Computed values

r2SCAN with HSE06 band edges run on ordered Hf₀.₅Zr₀.₅O₂ in P1̄, #2, substitutional K on the Hf site, alloy with ordered site occupancies (remark: a charge may not be stable; the host's gap may be too narrow; the carriers probably lie mostly on the host's atoms) finished: transition level (−/+) above E_v = 1.20 eV, transition level (−/+) below E_c = 4.17 eV